We ran r2SCAN on Ca2LaAl6 [No. 191] and found that its formation energy is -0.34 eV per atom.